interstitial Mo in amorphous Hf$_{41}$Si$_{11}$N$_{48}$, atom relaxed after insertion at the largest voids, unweighted mean over sites by RPBE on r2SCAN geometries (remark: not checked against measurements; a learned potential made the glass) -> solution energy (against bulk Mo) 1.44 eV
TaC (space group Fm-3m), interstitial Cu by PBEsol on r2SCAN geometries (remark: not checked against measurements) -> solution energy (against bulk Cu) 6.37 eV
interstitial Zn in amorphous CaMgSi$_2$O$_6$, total charge +1, E$_F$ halfway between the band edges, sample mean over cells with the metal at each cell's lowest-energy site by HSE06 on r2SCAN geometries (remark: not checked against measurements; a learned potential made the glass) -> solution energy (against a free Zn atom) 0.25 eV
interstitial Cu in amorphous CaMgSi$_2$O$_6$, total charge +2, E$_F$ halfway between the band edges, sample mean over cells with the metal at each cell's lowest-energy site by r2SCAN (remark: not checked against measurements; a learned potential made the glass) -> solution energy (against bulk Cu) 2.33 eV, solution energy (against a free Cu atom) -1.57 eV
copper (space group Fm$\bar{3}$m), bound vacancy–iodine pair, vacancy creation plus I insertion beside 12 Cu, HI dissociating to supply I and give off H$_2$ by r2SCAN (remark: not checked against measurements) -> solution energy (without zero-point energy) 3.03 eV, solution energy (with zero-point energy) 3.04 eV
an extra Al atom in amorphous La2Si2O7, charge +1, Fermi level at mid-gap, mean over cells' lowest sites by r2SCAN (remark: not checked against measurements; a learned potential made the glass) -> solution energy (against bulk Al) -0.72 eV, solution energy (against a free Al atom) -4.30 eV
a-SiO$_2$ (1 OH per 6 Si, Si$_{36}$O$_{75}$H$_6$ supercell), one H2 molecule, most stable site in a single supercell, center 3.18 Å from the nearest unperturbed host atom, shortest guest–host distance d(H–O) = 2.96 Å by rev-vdW-DF2 on r2SCAN+rVV10 geometries (remark: not checked against measurements; the glass is a bond-switching model) -> solution energy (from the free gas, negative if bound) -0.14 eV
WC (space group P-6m2), H trapped at a vacancy of W, H next to 1 C, including the vacancy's formation, H taken from H2 gas, removed W referred to the pure element by PBEsol on rescaled r2SCAN geometries (remark: not checked against measurements) -> solution energy (without zero-point energy) 6.28 eV, solution energy (with zero-point energy from r2SCAN) 6.41 eV
niobium (space group Im$\bar{3}$m), nitrogen interstitial (N$_{i}$), minimum-energy position, CN = 6 (N–Nb), via dissociation of NH$_3$ into dissolved N and free H$_2$ by r2SCAN+rVV10 on rescaled r2SCAN geometries (remark: the same calculation in r2SCAN missed its lab check on heats of solution) -> solution energy (without zero-point energy) -1.98 eV, solution energy (with zero-point energy from r2SCAN) -2.40 eV
hafnium nitride (space group Fm$\bar{3}$m), cobalt interstitial (Co$_{i}$) by r2SCAN (remark: not checked against measurements; it pushes an atom of N off its site) -> solution energy (against bulk Co) 6.44 eV
scandium trialuminide (space group Pm$\bar{3}$m), cobalt incorporated on the scandium sublattice (Co$_{Sc}$) by optB86b-vdW on r2SCAN geometries (remark: not checked against measurements) -> solution energy (against bulk Co and bulk Sc) 2.18 eV
TaN (space group P-62m), O trapped at a vacancy of Ta, the lowest of the inequivalent Ta sites, O next to 3 Ta and 6 N, including the vacancy's formation, O taken from O2 gas, removed Ta referred to the pure element by r2SCAN (remark: not checked against measurements) -> solution energy (without zero-point energy) 0.56 eV, solution energy (with zero-point energy) 0.62 eV
hafnium carbide (space group Fm$\bar{3}$m), copper incorporated on the hafnium sublattice (Cu$_{Hf}$) by PBEsol on r2SCAN geometries (remark: not checked against measurements) -> solution energy (against bulk Cu and bulk Hf) 7.20 eV
densified amorphous SiO2, one HCl molecule, at one cell's lowest site, centred 3.01 Å from the nearest atom of the undisturbed glass, closest contact H to O 2.04 Å by r2SCAN on r2SCAN+rVV10 geometries (remark: not checked against measurements; the glass is a bond-switching model; for the intact gas, which may also react with the glass) -> solution energy (from the free gas, negative if bound) 0.02 eV
platinum dialuminide (space group Fm$\bar{3}$m), bound O–vacancy pair, with the vacancy on the Pt site,, O neighboring 3 Al, incl. Pt vacancy formation, μ_O from H$_2$O with H$_2$ as product, μ_Pt from pure Pt by RPBE on rescaled r2SCAN geometries (remark: not checked against measurements) -> solution energy (without zero-point energy) 2.46 eV, solution energy (with zero-point energy from r2SCAN) 2.23 eV
pentatitanium trisilicide (space group P6$_3$/mcm), gold incorporated on the silicon sublattice (Au$_{Si}$) by optB86b-vdW on r2SCAN geometries (remark: not checked against measurements) -> solution energy (against bulk Au and bulk Si) 1.54 eV
trinickel aluminide (space group Pm$\bar{3}$m), bound C–vacancy pair, with the vacancy on the Al site,, C coordinated by 6 Ni, vacancy formation energy included, referenced to diamond and elemental Al by RPBE on rescaled r2SCAN geometries (remark: not checked against measurements; run without spin, though r2SCAN would give the crystal moments) -> solution energy (without zero-point energy) 3.00 eV
titanium trialuminide (space group I4/mmm), platinum incorporated on the aluminum sublattice (Pt$_{Al}$), most favorable crystallographically distinct site, rich conditions limited only by the pure elements or spontaneous vacancies, no other intermetallics or compounds included by optB86b-vdW on r2SCAN geometries (remark: not checked against measurements) -> solution energy (Ti-rich, Pt from bulk Pt) -1.32 eV, solution energy (Al-rich, Pt from bulk Pt) -0.79 eV
ruthenium aluminide (space group Pm$\bar{3}$m), bound S–vacancy pair, with the vacancy on the Al site,, S neighboring 8 Ru and 6 Al, vacancy creation included, reference states: S$_2$(g) for added S, elemental aluminum for removed Al by RPBE on rescaled r2SCAN geometries (remark: not checked against measurements) -> solution energy (without zero-point energy) 1.11 eV, solution energy (with zero-point energy from r2SCAN) 1.13 eV
interstitial Cu in amorphous ZrSiO$_4$, total charge +2, E$_F$ halfway between the band edges, sample mean over cells with the metal at each cell's lowest-energy site by r2SCAN+rVV10 on r2SCAN geometries (remark: not checked against measurements; a learned potential made the glass) -> solution energy (against bulk Cu) 0.90 eV, solution energy (against a free Cu atom) -3.23 eV
diniobium nitride (space group P$\bar{3}$1m), ruthenium incorporated on the niobium sublattice (Ru$_{Nb}$), chemical potentials bounded by the elemental phases or spontaneous vacancy formation, competing compounds not considered by r2SCAN (remark: not checked against measurements) -> solution energy (Nb-rich, Ru from bulk Ru) 2.16 eV, solution energy (N-rich, Ru from bulk Ru) 0.58 eV
tantalum disilicide (space group P6$_2$22), silver incorporated on the silicon sublattice (Ag$_{Si}$), chemical potentials bounded by the elemental phases or spontaneous vacancy formation, competing compounds not considered by RPBE on r2SCAN geometries (remark: not checked against measurements) -> solution energy (Ta-rich, Ag from bulk Ag) 1.20 eV, solution energy (Si-rich, Ag from bulk Ag) 1.87 eV
an extra Hf atom in amorphous TiN, relaxed from the largest voids, mean over sites by r2SCAN (remark: not checked against measurements; a learned potential made the glass; the glass settled further at some sites) -> solution energy (against bulk Hf) -0.86 eV
amorphous phase of Ta$_2$O$_5$, one H2 molecule, most stable site in a single supercell, center 2.5 Å from the nearest unperturbed host atom, shortest guest–host distance d(H–O) = 2.18 Å by r2SCAN on r2SCAN+rVV10 geometries (remark: not checked against measurements; a learned potential made the glass) -> solution energy (from the free gas, negative if bound) 0.04 eV